Computed values

ZrSi2 (Cmcm), B migration by the interstitial mechanism, at rest B takes a site of Si and pushes that atom out / r²SCAN (remark: not checked against measurements; an unconverged hop may be higher) / migration energy E_m within the (010) plane excluding ZPE: 1.21 eV / zero-point-corrected activation energy for migration in the (010) plane: 1.19 eV